First-principles data

Task: estimate the PBEsol on HSE06 geometries result for an In-vacancy complex (In$_\text{Si}$–V$_\text{Si}$) in diamond cubic silicon [Fd-3m] (charge 0, spin 1/2, about C2h symmetry, nucleus: Si with 4 Si at 2.35 to 2.36 Å, 3.91 Å from the atom with the most spin, mean of 4 alike) (remark: sensitive to the k-mesh).
Answer: site spin magnetisation (Voronoi-cell integration) 0.018 electrons